| formula | system | method | remark | result |
|---|---|---|---|---|
| amorphous Ga-Zn oxide (Ga:Zn = 2:1) | Ga atom (with a share of the trapped electrons; neighbours O at 1.86, 1.87 and 1.92 Å; nearest metal Ga at 2.43 Å; 1.75 Å from the defect) at an O vacancy (charge 0; the missing O was bonded to 2 Ga and 1 Zn; nearest metals Ga at 1.4 Å, Ga at 1.7 Å, Zn at 2.3 Å, Ga at 3.1 Å and Ga at 3.1 Å) | r2SCAN | not checked against measurements; a learned potential made the glass; with the core hole its sign may differ | initial-state Ga 1s binding-energy shift (relative to its element's mean in the defect-free film) -0.19 eV; initial-state Ga 1s binding-energy shift (relative to the same atom without the defect) 0.14 eV |
| amorphous multicomponent oxide with In, Ga and Zn cations in a mole ratio of 1:4:1 | Ga atom (bonded to 5 O; 3.33 Å from the defect) at an O vacancy holding two H (charge 0; as two H on metals; the missing O was bonded to 3 Ga and 1 Zn; nearest metals Ga at 1.7 Å, Ga at 2.0 Å, Ga at 2.4 Å, Zn at 2.7 Å and Ga at 3.5 Å) | r2SCAN | not checked against measurements; a learned potential made the glass; with the core hole its sign may differ | initial-state Ga 1s binding-energy shift (relative to its element's mean in the defect-free film) -0.30 eV; initial-state Ga 1s binding-energy shift (relative to the same atom without the defect) -0.14 eV |
| amorphous multicomponent oxide with In, Ga and Zn cations in a mole ratio of 1:1:2 | Ga atom (bonded to 4 O; 3.75 Å from the defect) at an O vacancy holding one H (charge +1; as H on metal; the missing O was bonded to 2 Ga and 1 Zn; nearest metals Ga at 1.7 Å, Zn at 2.1 Å, Ga at 2.4 Å, Zn at 3.5 Å and Zn at 3.6 Å) | r2SCAN | not checked against measurements; a learned potential made the glass; without the cell's charged background, about 0.2 eV higher per unit of positive charge; with the core hole its sign may differ | initial-state Ga 1s binding-energy shift (relative to its element's mean in the defect-free film) 0.27 eV; initial-state Ga 1s binding-energy shift (relative to the same atom without the defect) -0.02 eV |
| amorphous gallium zinc oxide with an atomic Ga:Zn ratio of 5:1 | Ga atom (neighbours O at 1.87, 1.92, 1.96 and 1.97 Å; H at 1.69 Å; nearest metal Zn at 2.77 Å; 1.69 Å from the defect) at an O vacancy holding two H (charge 0; as two H on metals; the missing O was bonded to 3 Ga; nearest metals Ga at 1.8 Å, Ga at 2.1 Å, Ga at 2.2 Å, Ga at 3.1 Å and Zn at 3.4 Å) | r2SCAN | not checked against measurements; a learned potential made the glass; with the core hole its sign may differ | initial-state Ga 1s binding-energy shift (relative to its element's mean in the defect-free film) 0.15 eV; initial-state Ga 1s binding-energy shift (relative to the same atom without the defect) 0.11 eV |
| amorphous In-Ga-Zn oxide (In:Ga:Zn = 5:1:6) | Ga atom (neighbours O at 1.84, 1.88, 1.88, 2.00 and 2.08 Å; nearest metal Zn at 2.98 Å), defect-free, quenched sample 5 | r2SCAN | not checked against measurements; a learned potential made the glass | initial-state Ga 1s binding-energy shift (relative to its element's mean in the defect-free film) -0.33 eV |
| amorphous multicomponent oxide with In, Ga and Zn cations in a mole ratio of 3:1:1 | Ga atom (neighbours O at 1.80, 1.82, 1.84 and 1.85 Å; nearest metal In at 3.03 Å), quenched structure 5, no defects | r2SCAN | not checked against measurements; a learned potential made the glass | initial-state Ga 1s binding-energy shift (relative to its element's mean in the defect-free film) -0.09 eV |
| a-InGaZnO4 model prepared by cooling at 3 K/ps | Ga atom (bonded to 4 O; 1.83 Å from the defect) at an O vacancy with one H 4.4 Å away (charge +1; as H on metal; the missing O was bonded to 2 Ga and 1 Zn; the metals nearest to the vacant site are Ga at 1.8 Å, Ga at 2.0 Å, Zn at 2.7 Å, Zn at 2.9 Å and Zn at 3.2 Å) | r2SCAN | not checked against measurements; a learned potential made the glass; without the cell's charged background, about 0.2 eV higher per unit of positive charge; with the core hole its sign may differ | initial-state Ga 1s binding-energy shift (relative to its element's mean in the defect-free film) 0.34 eV; initial-state Ga 1s binding-energy shift (relative to the same atom without the defect) 0.41 eV |
| amorphous indium gallium oxide with an atomic In:Ga ratio of 2:1 | Ga atom (bonded to 6 O; to 4 O without the defect; 3.72 Å from the defect) at interstitial H (charge -1; as H on metal; nearest metals In at 1.8 Å, In at 2.0 Å, Ga at 2.4 Å, Ga at 3.3 Å and Ga at 3.6 Å) | r2SCAN | not checked against measurements; a learned potential made the glass; usually not the lowest form at this charge; without the cell's charged background, about 0.2 eV higher per unit of positive charge; with the core hole its sign may differ | initial-state Ga 1s binding-energy shift (relative to its element's mean in the defect-free film) -0.21 eV; initial-state Ga 1s binding-energy shift (relative to the same atom without the defect) -0.12 eV |
| amorphous multicomponent oxide with In, Ga and Zn cations in a mole ratio of 1:2:1 | Ga atom (bonded to 4 O; 3.72 Å from the defect) at an O vacancy holding two H (charge +2; as one H on metal and a hydroxyl; the missing O was bonded to 1 In, 1 Ga and 1 Zn; nearest metals Zn at 1.9 Å, Ga at 2.1 Å, In at 2.9 Å, Ga at 3.3 Å and Ga at 3.3 Å) | r2SCAN | not checked against measurements; a learned potential made the glass; without the cell's charged background, about 0.2 eV higher per unit of positive charge; with the core hole its sign may differ | initial-state Ga 1s binding-energy shift (relative to its element's mean in the defect-free film) 0.35 eV; initial-state Ga 1s binding-energy shift (relative to the same atom without the defect) 0.49 eV |
| amorphous multicomponent oxide with In, Ga and Zn cations in a mole ratio of 2:3:1 | Ga atom (bonded to 5 O; 3.56 Å from the defect) at an O vacancy holding two H (charge +2; as one H on metal and a hydroxyl; the missing O was bonded to 1 In, 2 Ga and 1 Zn; nearest metals Ga at 1.8 Å, Ga at 2.3 Å, In at 2.4 Å, Zn at 2.8 Å and Ga at 3.4 Å) | r2SCAN | not checked against measurements; a learned potential made the glass; without the cell's charged background, about 0.2 eV higher per unit of positive charge; with the core hole its sign may differ | initial-state Ga 1s binding-energy shift (relative to its element's mean in the defect-free film) -0.08 eV; initial-state Ga 1s binding-energy shift (relative to the same atom without the defect) 0.08 eV |
| amorphous indium gallium oxide with an atomic In:Ga ratio of 1:1 | Ga atom (bonded to 4 O; 2.71 Å from the defect) at an O vacancy holding one H (charge +1; as H on metal; the missing O was bonded to 3 In and 1 Ga; nearest metals In at 2.5 Å, In at 2.5 Å, In at 2.7 Å, Ga at 2.7 Å and In at 3.0 Å) | r2SCAN | not checked against measurements; a learned potential made the glass; includes a lasting rearrangement of the glass; without the cell's charged background, about 0.2 eV higher per unit of positive charge; with the core hole its sign may differ | initial-state Ga 1s binding-energy shift (relative to its element's mean in the defect-free film) -0.42 eV; initial-state Ga 1s binding-energy shift (relative to the same atom without the defect) -0.29 eV |
| amorphous In-Ga-Zn oxide (In:Ga:Zn = 2:1:2) | Ga atom (bonded to 5 O; 3.34 Å from the defect) at interstitial H (charge -1; as H on metal; nearest metals Zn at 1.6 Å, Ga at 1.8 Å, In at 2.8 Å, In at 3.1 Å and In at 3.3 Å) | r2SCAN | not checked against measurements; a learned potential made the glass; usually not the lowest form at this charge; without the cell's charged background, about 0.2 eV higher per unit of positive charge; with the core hole its sign may differ | initial-state Ga 1s binding-energy shift (relative to its element's mean in the defect-free film) -0.15 eV; initial-state Ga 1s binding-energy shift (relative to the same atom without the defect) -0.05 eV |
| amorphous In-Ga oxide (In:Ga = 1:5) | Ga atom (bonded to 4 O; 3.96 Å from the defect) at an O vacancy holding two H (charge 0; as two H on metals; the missing O was bonded to 3 Ga; nearest metals Ga at 2.0 Å, Ga at 2.1 Å, Ga at 2.5 Å, Ga at 3.4 Å and In at 3.5 Å) | r2SCAN | not checked against measurements; a learned potential made the glass; with the core hole its sign may differ | initial-state Ga 1s binding-energy shift (relative to its element's mean in the defect-free film) -0.18 eV; initial-state Ga 1s binding-energy shift (relative to the same atom without the defect) -0.36 eV |
| Ga2O3 with an amorphous structure | Ga atom (bonded to 4 O; 3.76 Å from the defect) at an O vacancy holding two H (charge +2; as one H on metal and a hydroxyl; the missing O was bonded to 3 Ga; nearest metals Ga at 1.7 Å, Ga at 2.1 Å, Ga at 2.9 Å, Ga at 3.3 Å and Ga at 3.4 Å) | r2SCAN | not checked against measurements; a learned potential made the glass; without the cell's charged background, about 0.2 eV higher per unit of positive charge; with the core hole its sign may differ | initial-state Ga 1s binding-energy shift (relative to its element's mean in the defect-free film) 0.31 eV; initial-state Ga 1s binding-energy shift (relative to the same atom without the defect) 0.24 eV |
| amorphous In-Ga-Zn oxide (In:Ga:Zn = 1:3:6) | Ga atom (with a share of the trapped electrons; neighbours O at 1.88, 1.88 and 1.95 Å; nearest metal Ga at 2.43 Å; 2.11 Å from the defect) at an O vacancy holding one H (charge -1; as H on metal; the missing O was bonded to 1 Ga and 3 Zn; nearest metals Zn at 1.9 Å, Zn at 2.0 Å, Ga at 2.1 Å, Zn at 2.7 Å and Ga at 2.8 Å) | r2SCAN | not checked against measurements; a learned potential made the glass; metals trap two of the electrons, and in HSE06 such forms are almost never as stable as charge +1; without the cell's charged background, about 0.2 eV higher per unit of positive charge; with the core hole its sign may differ | initial-state Ga 1s binding-energy shift (relative to its element's mean in the defect-free film) 0.04 eV; initial-state Ga 1s binding-energy shift (relative to the same atom without the defect) -0.05 eV |
| amorphous multicomponent oxide with In, Ga and Zn cations in a mole ratio of 3:2:1 | Ga atom (neighbours O at 1.81, 1.88 and 1.92 Å; H at 1.53 Å; nearest metal Zn at 2.75 Å; 1.53 Å from the defect) at an O vacancy with two H 2.1 and 4.1 Å away (charge +2; as one H on metal and a hydroxyl; the missing O was bonded to 1 In and 2 Ga; the metals nearest to the vacant site are Ga at 2.4 Å, In at 2.5 Å, Ga at 2.6 Å, In at 3.2 Å and In at 3.3 Å) | r2SCAN | not checked against measurements; a learned potential made the glass; without the cell's charged background, about 0.2 eV higher per unit of positive charge; with the core hole its sign may differ | initial-state Ga 1s binding-energy shift (relative to its element's mean in the defect-free film) 0.15 eV; initial-state Ga 1s binding-energy shift (relative to the same atom without the defect) -0.16 eV |
| amorphous gallium zinc oxide with an atomic Ga:Zn ratio of 1:1 | Ga atom (bonded to 4 O; 3.04 Å from the defect) at interstitial H (charge +1; as a hydroxyl; nearest metals Ga at 2.4 Å, Ga at 2.5 Å, Zn at 2.8 Å, Zn at 2.8 Å and Ga at 3.0 Å) | r2SCAN | not checked against measurements; a learned potential made the glass; without the cell's charged background, about 0.2 eV higher per unit of positive charge; with the core hole its sign may differ | initial-state Ga 1s binding-energy shift (relative to its element's mean in the defect-free film) -0.04 eV; initial-state Ga 1s binding-energy shift (relative to the same atom without the defect) 0.27 eV |
| amorphous In-Ga-Zn oxide (In:Ga:Zn = 3:1:2) | Ga atom (bonded to 5 O; 3.29 Å from the defect) at an O vacancy with one H 3.3 Å away (charge -1; as H on metal; the missing O was bonded to 3 In and 1 Zn; the metals nearest to the vacant site are In at 1.7 Å, In at 2.1 Å, In at 2.5 Å, In at 2.7 Å and Zn at 3.7 Å) | r2SCAN | not checked against measurements; a learned potential made the glass; it may ionize in a larger cell; metals trap two of the electrons, and in HSE06 such forms are almost never as stable as charge +1; without the cell's charged background, about 0.2 eV higher per unit of positive charge; with the core hole its sign may differ | initial-state Ga 1s binding-energy shift (relative to its element's mean in the defect-free film) -0.31 eV; initial-state Ga 1s binding-energy shift (relative to the same atom without the defect) 0.02 eV |
| amorphous multicomponent oxide with In, Ga and Zn cations in a mole ratio of 2:1:3 | Ga atom (bonded to 5 O; 3.79 Å from the defect) at interstitial H (charge -1; as H on metal; nearest metals Zn at 1.7 Å, Ga at 1.8 Å, In at 2.6 Å, Ga at 3.0 Å and Zn at 3.0 Å) | r2SCAN | not checked against measurements; a learned potential made the glass; usually not the lowest form at this charge; without the cell's charged background, about 0.2 eV higher per unit of positive charge; with the core hole its sign may differ | initial-state Ga 1s binding-energy shift (relative to its element's mean in the defect-free film) -0.23 eV; initial-state Ga 1s binding-energy shift (relative to the same atom without the defect) -0.01 eV |
| amorphous multicomponent oxide with In, Ga and Zn cations in a mole ratio of 2:1:1 | Ga atom (bonded to 4 O; 3.83 Å from the defect) at interstitial H (charge -1; as H on metal; nearest metals In at 1.8 Å, In at 2.7 Å, Zn at 2.8 Å, Zn at 2.9 Å and Zn at 3.5 Å) | r2SCAN | not checked against measurements; a learned potential made the glass; usually not the lowest form at this charge; without the cell's charged background, about 0.2 eV higher per unit of positive charge; with the core hole its sign may differ | initial-state Ga 1s binding-energy shift (relative to its element's mean in the defect-free film) -0.03 eV; initial-state Ga 1s binding-energy shift (relative to the same atom without the defect) 0.09 eV |
| amorphous gallium zinc oxide with an atomic Ga:Zn ratio of 1:5 | Ga atom (bonded to 4 O; 3.60 Å from the defect) at an O vacancy (charge 0; the missing O was bonded to 2 Ga and 1 Zn; nearest metals Ga at 1.6 Å, Ga at 1.8 Å, Zn at 2.5 Å, Zn at 3.0 Å and Zn at 3.4 Å) | r2SCAN | not checked against measurements; a learned potential made the glass; with the core hole its sign may differ | initial-state Ga 1s binding-energy shift (relative to its element's mean in the defect-free film) 0.01 eV; initial-state Ga 1s binding-energy shift (relative to the same atom without the defect) -0.02 eV |
| amorphous In-Ga oxide (In:Ga = 1:2) | Ga atom (bonded to 5 O; 3.35 Å from the defect) at an O vacancy (charge +2; the missing O was bonded to 1 In and 2 Ga; nearest metals Ga at 2.1 Å, Ga at 2.2 Å, In at 2.9 Å, In at 3.3 Å and Ga at 3.4 Å) | r2SCAN | not checked against measurements; a learned potential made the glass; without the cell's charged background, about 0.2 eV higher per unit of positive charge; with the core hole its sign may differ | initial-state Ga 1s binding-energy shift (relative to its element's mean in the defect-free film) -0.10 eV; initial-state Ga 1s binding-energy shift (relative to the same atom without the defect) 0.21 eV |
| amorphous Ga-Zn oxide (Ga:Zn = 1:2) | Ga atom (bonded to 4 O; to 5 O without the defect; 2.11 Å from the defect) at an O vacancy (charge +2; the missing O was bonded to 1 Ga and 3 Zn; nearest metals Ga at 2.1 Å, Zn at 2.4 Å, Zn at 2.4 Å, Zn at 2.6 Å and Zn at 3.3 Å) | r2SCAN | not checked against measurements; a learned potential made the glass; includes a lasting rearrangement of the glass; without the cell's charged background, about 0.2 eV higher per unit of positive charge; with the core hole its sign may differ | initial-state Ga 1s binding-energy shift (relative to its element's mean in the defect-free film) 0.35 eV; initial-state Ga 1s binding-energy shift (relative to the same atom without the defect) -0.09 eV |